We ran PET-OMAD-S (machine-learned potential) on ordered Mg0.5Cd0.5S0.5Se0.5 (space group R3m, No. 160) (-1.5% biaxial strain in the (0001) plane) and found that its volume is 24.9 Å^3/atom.